DFT results

compound & case & method & remark & ionization potential [eV] \\
\hline
InS (indium monosulfide) & ultrathin sheet, +1.5% biaxial strain in its plane & DFT (PBEsol) & - & 6.3 \\
CdSe & sheet & hybrid DFT (HSE06) & - & 5.6 \\
CdBr2 (cadmium bromide) & ultrathin sheet & DFT (PBEsol) & - & 7.2 \\
InAl2GaSe6 & sheet & DFT (PBE) & doubtful & 5.8 \\
GeSnSe4 & sheet & DFT-LDA & - & 5.9 \\
MoSeTe & ultrathin sheet & RPBE & doubtful & 4.7 \\
Sn3PbO4 & ultrathin sheet, +2.4% uniaxial strain along a shortest lattice vector, other dimensions held & HSE06@PBE & doubtful & 5.3 \\
ScCl3 (scandium chloride) & ultrathin sheet & LDA+U & - & 8.2 \\
Ge4NH4Cl & sheet & DFT (PBEsol) & doubtful & 4.6 \\
SnBiSbTe4 & sheet, +3% uniaxial strain in its plane, at right angles to a shortest lattice vector & DFT-LDA & - & 5.3 \\
GeBiSbS4 & ultrathin sheet, +4% uniaxial strain in its plane, at right angles to a shortest lattice vector & DFT (r2SCAN) & doubtful: the k-points may have missed a band edge, or a crossing of bands & 6.4 \\
SnGeSe2 & sheet & rev-vdW-DF2 & - & 5.0 \\
MoSe2 (molybdenum diselenide) & ultrathin sheet & HSE06@PBE & - & 5.4 \\
ZrSe3 (zirconium triselenide) & ultrathin sheet, -0.8% biaxial strain in its plane & optB86b-vdW & - & 5.3 \\
MoWS4 & ultrathin sheet & hybrid DFT (HSE06) & - & 6.2 \\
BN (boron nitride) & ultrathin sheet, +1% biaxial strain in its plane & DFT (PBE) & - & 5.9 \\